DFT results

Calculations on Al₂Si₂O₇ (space group C2/c) (temperature: 300) with Boltzmann equation in PET-MAD, on a structure that the potential relaxed and DFT didn't yield a MLIP-BTE ⟨κ_lat⟩ at 300 K of 17.17 W/mK, a maximum directional lattice thermal conductivity κ_lat at T = 300 K (BTE with MLIP force constants) of 17.83 W/mK, a lattice contribution to the thermal conductivity at 300 K, minimized over direction (Boltzmann equation, ML interatomic potential) of 16.19 W/mK, an anisotropy factor κ_lat(max)/κ_lat(min) at T = 300 K from the BTE with MLIP force constants of 1.10, a MLIP-BTE average κ_lat at 300 K with no isotope scattering of 17.21 W/mK and a mean relative phonon linewidth at 300 K (BTE, machine-learning potential) of 0.81 %. Calculations on AgHgTeCl (space group Pbam) with HSE06 yield a calculated band gap E_g of 1.65 eV. With HSE06+D3, we obtain for chalcopyrite silver indium telluride a calculated smallest valence-to-conduction band separation at the same k-point of 1.12 eV, a calculated E_g (with SOC) of 0.88 eV, a ρ of 6.14 g/cc and a ΔE vs. competing phases of -11 meV/atom. When it is measured, the smallest direct gap is 1.12 eV (300 K, absorption), the band gap is 0.95 eV (300 K, thermal gap) and the density is 6.12 g/cm³ (chalcopyrite, X-ray). With r2SCAN, we obtain for the (101̄0) surface plane of Sr₃Ga₂O₆ (space group R3̄m) (remark: perhaps lowered by a distortion) a surface energy per unit area of 1.00 J/m2. Calculations on wolframite-type scandium tantalate with r2SCANh (remark: without LO-TO splitting) yield a highest phonon wavenumber at q = 0 (without LO–TO splitting) of 843 cm⁻¹. Calculations on Hf₂ReMn₃ (space group P6₃/mmc) with r2SCAN+DMFT at 600 K with a fixed double counting, paramagnetic, with an assumed rate for phonons yield a DMFT-calculated specific electrical resistance at 600 K of 83 uOhm cm and a S(600 K) from paramagnetic DMFT of -1 μV/K. Calculations on ZrAuIn (space group F4̄3m) with r2SCAN+rVV10 yield a formation energy of -0.60 eV per atom. With r2SCAN, we obtain for the (101) surface plane of UNi₈ (space group I4/mmm) (treated as non-magnetic) a surface energy per unit area of 2.01 J/m2. With r2SCAN+rVV10, we obtain for La₂Rh₃Bi₂ (space group I2₁3) a formation energy of -0.77 eV per atom. With HSE06 with spin-orbit coupling where it matters, at 300 K, we obtain for MgIn2S4 (space group Fd-3m) a m*_DOS,e (HSE06) of 0.68 m_0. With r2SCAN, we obtain for the (101) surface plane of TaNiGe (space group Pnma) (treated as non-magnetic) a workfunction of 4.70 eV. Calculations on MgNiIn₄ (space group I4/mcm) with r2SCAN+rVV10 yield a magnetization M of 0.00 μB per atom.